DFT results

According to r2SCAN+rVV10, a coherent rutile TiO<sub>2</sub>/GeO<sub>2</sub> multilayer with periodic (101) stacking (1/3 cation-plane stacking, zero stress, P21/c symmetry) (remark: not checked against measurements) has an average Ti bond length of 1.946 Å, a shortest nearest-neighbour bond length at Ti sites of 1.932 Å, an effective co-ordination number of titanium of 6, a largest deviation of Ti from its ideal lattice site of 0.00 Å, an average Ge bond length of 1.892 Å and a shortest nearest-neighbour bond length at Ge sites of 1.874 Å.

According to r2SCAN+rVV10, anatase TiO2 with 4 V for Ti and 1 Ti vacancy in 16 formula units (lowest arrangement found, stress-free, space group C2) (remark: not checked against measurements) has an average Ti bond length of 1.942 Å, an effective co-ordination number of titanium of 5.9, an average V bond length of 1.772 Å and an effective co-ordination number of vanadium of 4.2.

At the r2SCAN+rVV10 level, TiO<sub>2</sub> in the rutile structure with Ti partially replaced by La and V (1 and 1, respectively, in 16 formula units) (lowest-energy configuration found, zero stress, space group P1) (remark: not checked against measurements; the rutile cell is partly reconstructed; the rutile cell can't hold a distortion that may lower it) shows an average Ti bond length of 1.950 Å, a shortest nearest-neighbour bond length at Ti sites of 1.810 Å, an effective co-ordination number of titanium of 5.6, a largest deviation of Ti from its ideal lattice site of 0.27 Å, an average V bond length of 1.778 Å and a shortest nearest-neighbour bond length at V sites of 1.723 Å.

According to r2SCAN+rVV10, an α-PbO<sub>2</sub>-type TiO<sub>2</sub> supercell of 16 formula units with 1 Ti replaced by Zn and another 1 by W (lowest-energy configuration found, zero stress, space group P1) (remark: not checked against measurements; the α-PbO2-type cell's phonons weren't tested) has an average Ti bond length of 1.938 Å, an effective co-ordination number of titanium of 5.5, an average W bond length of 1.898 Å, an effective co-ordination number of tungsten of 5.6, an average Zn bond length of 2.054 Å and an effective co-ordination number of zinc of 5.7.

At the r2SCAN+rVV10 level, anatase TiO<sub>2</sub>:In,Cl (1 In replacing Ti, 1 Cl replacing O, 16-formula-unit cell) (min-energy config. found, stress = 0, SG Pm) (remark: not checked against measurements) shows an average Ti bond length of 1.946 Å, a shortest nearest-neighbour bond length at Ti sites of 1.779 Å, an effective co-ordination number of titanium of 5.7, a largest deviation of Ti from its ideal lattice site of 0.27 Å, an average In bond length of 2.108 Å and a shortest nearest-neighbour bond length at In sites of 2.047 Å.